TaNb3CN3 in Pmm2, -0.5% uniaxial strain along [001] / DFT-PBE / computed band gap E_g: 0.00 eV